First-principles data

HSE06 hybrid DFT gives a sheet of InS a calculated bandgap energy of 2.8 eV.
DFT-LDA gives As substituting for Te (site 1 of 3) in W2SeTe3 in P3m1 (8.33% As) (remark: doubtful: the moment doesn't fit the electron count, so bands are partly filled on this k-mesh) a net magnetic moment of the simulation cell (spin only) of 0.624 μ_B and a largest on-site spin moment of 0.080 μ_B.
GGA-PBEsol gives Ge on a lattice site in a sheet of C (1 out of 32) (remark: doubtful) an ionisation energy of 4.7 eV.
PBEsol+D3(BJ) gives ordered AlAs0.5P0.5 in P-4m2 a volume of 21 Å³/atom.